Calculated properties

compound	system	theory	smallest bonded N–Al distance [Å]	length of the longest nitrogen–aluminum bond [Å]	length of the N-Hf bond to the adsorbed species [Å]
clean AlN(10-10)	surface N atom (bonded to 3 Al, and to Hf of the adsorbate; level with the adsorbate-free surface's top heavy atom; one of 2 alike) beside intact adsorbed HfCl4, 1.08 nm⁻² coverage	r²SCAN+rVV10	1.88	1.94	2.08